formula	system	functional	remark	co-adsorption energy of both molecules before reaction (negative if bound) [eV]	reaction energy (from the separated reactants to the separated products) [eV]	reaction energy (from the separated reactants to the separated products, at the best site found) [eV]	reaction energy (from the separated reactants to the adsorbed products, before desorption) [eV]
α-cristobalite SiO2(101) with 4.9 Q3 silanols per nm²	etch step (*NH)(*O)2SiF + HF(g) + HF(g) → (*O)2SiF2···*NH2 + HF(g) (HF adding across the Si-N back bond, with a second HF as the proton's relay; NH in place of one of the site's O neighbours), lateral cell area of 1.63 nm²	r²SCAN+rVV10	not checked against measurements	-1.10	-0.38	-0.62	-0.91